When the aqueous equilibrium [B(OH)4]⁻ + C6H8O7 ⇌ [B(C6H5O7)(OH)]⁻ + 3 H2O (ligand, in any protonation state: citrate) is calculated with ωB97M-V/SMD//B3LYP-D4 with 12 explicit outer waters plus a DLPNO-CCSD(T) correction found without them (remark: not checked against measurements, and ωB97M-V/SMD's mean absolute error on binding constants is 2.5 log units), the log_10 K (25 °C) is 7.1.

We ran r2SCAN on HSE06 geometries on Cd on Ga's site next to In on Ga's site in wurtzite GaN [P63mc] (charge 0, spin 1/2, about Cs symmetry, nucleus: Ga with 4 N at 1.93 to 1.95 Å, 1.94 Å from the atom with the most spin) (remark: the isotropic part lacks core polarization; in a test radical the isotropic part was over 25% off the all-electron value) and found that its ⁶⁹Ga isotropic hyperfine coupling is -61.7 MHz and its ⁶⁹Ga anisotropic hyperfine parameter b (A∥ = a + 2b) is -1.28 MHz.